Simulation summary

- HgIn4P4S (space group R3m), (11-20) surface plane, 4.2 Å thick film: DFT-LDA (remark: doubtful: it includes the strain energy of another functional's geometry) surface energy 0.60 J/m2